{"compound": "ordered In0.5Ga0.5Sb", "space_group": "No. 156", "method": "PET-OMAD-S+D3(BJ) (machine-learned potential)", "volume [Å³/atom]": 30.4}